Calculated properties

Formula & Symmetry & Functional & Formation enthalpy [eV/atom] \\
\hline
Cu6AlGe & P4/mmm & DFT (r2SCAN) & -0.08 \\
tetragonal Rh3Ag2Cu2 & I4mm & DFT (r2SCAN) & 0.13 \\